DFT results

[G0W0@r²SCAN] Rb3AsTeSeS2 [P21/c, #14], start: r²SCAN: least direct gap by G0W0 from r2SCAN = 3.65 eV, excess of the least direct gap over the band gap by G0W0 from r2SCAN = 0.04 eV
[G0W0@r²SCAN] zirconium(IV) molybdate (ZrMo2O8) [C2/m, #12]: least direct gap by G0W0 from r2SCAN = 5.03 eV, excess of the least direct gap over the band gap by G0W0 from r2SCAN = 0.19 eV
[G0W0@r²SCAN] TiGeF6 [R-3, #148], start: r²SCAN: least direct gap by G0W0 from r2SCAN = 7.84 eV, excess of the least direct gap over the band gap by G0W0 from r2SCAN = 0.00 eV
[G0W0@r²SCAN] silicon oxide phosphate (Si5O(PO4)6) [R-3, #148], start: r²SCAN: least direct gap by G0W0 from r2SCAN = 9.77 eV, excess of the least direct gap over the band gap by G0W0 from r2SCAN = 0.00 eV
[G0W0@r²SCAN] dithulium trisulfide (Tm2S3) [P2/m, #10] (remark: 4f levels left out): least direct gap by G0W0 from r2SCAN = 2.85 eV, excess of the least direct gap over the band gap by G0W0 from r2SCAN = 0.03 eV
[G0W0@r²SCAN] Rb2K3Ag4TbCu4F32 [P4, #75], start: r²SCAN (remark: 4f levels left out): least direct gap by G0W0 from r2SCAN = 5.30 eV, excess of the least direct gap over the band gap by G0W0 from r2SCAN = 0.00 eV
[G0W0@r²SCAN] BaV2F12 [Fd-3], start: r²SCAN: least direct gap by G0W0 from r2SCAN = 7.99 eV, excess of the least direct gap over the band gap by G0W0 from r2SCAN = 0.00 eV